Calculated properties

- TiSi2 (titanium disilicide) (space group Fddd), free-standing (010) slab, 0.62 nm thick,, a < b < c, 9 atomic layers thick, both surfaces Si-terminated and cut 0.72 Å above the next Ti layer, ordered N adlayer of 4.9 atoms/nm² on the top surface: r2SCAN meta-GGA (remark: not checked against measurements; partly reconstructed from the ideal cut) E_ads per N atom (vs. ½ N2, negative = exothermic, ZPE excluded) -0.52 eV